Computed values

formula	symmetry	system	theory	remark	theoretical electronic band gap [eV]
LaTeO<sub>4</sub>F	C2/m	(110) facet, slab thickness = 11.8 Å	PBEsol	-	3.04
BiSbTe<sub>2</sub>O<sub>7</sub>	C2	-	GW (G₀W₀@HSE06)	-	4.31
MgLa<sub>2</sub>SiO<sub>6</sub>	I4/m	(100) facet, slab thickness = 8.0 Å	HSE06	-	5.17
Bi<sub>4</sub>STe<sub>4</sub>Se	Cm	-	TASK	-	1.17
Sc<sub>3</sub>Au<sub>2</sub>Cu	P4/mmm	(101) facet, slab thickness = 12.6 Å	HSE12s	-	0.00
CoNiB	Fdd2	(010) surface, 9.2 Å film	HSEsol	-	0.00
GdRu4Sn6	I-42m	-	HISS	-	0.00
Ti<sub>6</sub>MoCo<sub>5</sub>	Cmmm	(010) facet, slab thickness = 12.5 Å	HSE06	-	0.00
Pd<sub>8</sub>SnSb<sub>2</sub>	C2/m	(110) facet, slab thickness = 7.8 Å	HSE06	-	0.00
ScPo	P6<sub>3</sub>/mmc	(11-20) facet, slab thickness = 6.0 Å	HSE06	-	0.00
wurtzite-stannite Cu<sub>2</sub>HgSiS<sub>4</sub>	-	-	HSE06	-	1.72
Ba<sub>4</sub>PbTe<sub>5</sub>	I4/mmm	-	HSE06	-	1.98
Au<sub>6</sub>CuIn<sub>2</sub>	P4<sub>2</sub>/mnm	(001) facet, slab thickness = 6.0 Å	HSE06	-	0.00
Ba<sub>3</sub>In<sub>2</sub>Bi<sub>4</sub>	-	(010) surface slab, around 7 Å in thickness, indices relative to the ordered structure's axes	HSE12s	-	0.39
SrRhF6	R-3m	(11-20) surface, 10.8 Å film	r²SCAN	doubtful: the gap is so narrow that the bands may be crossed or inverted	0.10
Sc2SbAsO8	P-1	-	HSE06	-	3.89